hafnium zirconium tin selenide HfZrSn2Se8, nanosheet
functional: PBEsol
E_form: -0.77 eV/atom

Fe-Co-Ni compound Fe2CoNi (space group P4/mmm)
functional: PBE
E_form: 0.00 eV/atom

GeSi2C2Sn (space group P3m1)
functional: MACE-MPA-0 (machine-learned potential)
E_form: 0.34 eV/atom

ZrMo2S6 (space group Cm)
functional: PBE
remark: doubtful: it includes the strain energy of another functional's geometry
E_form: -0.94 eV/atom